LDA gives rhombohedral Zn5S3Se2 in R3m (+3% biaxial strain in the (10-10) plane) an energy difference ΔE with respect to the unstrained lattice of 14.55 meV/atom and an average in-plane normal stress (+ tensile, − compressive) of 3.959 GPa.
MACE-MPA-0 (machine-learned potential) predicts that Ba2HfNbO6 in P4/mmm (+2.25% shear strain between [001] and [110]) has an energy difference ΔE with respect to the unstrained lattice of 1.564 meV/atom and a shear stress τ of 1.531 GPa.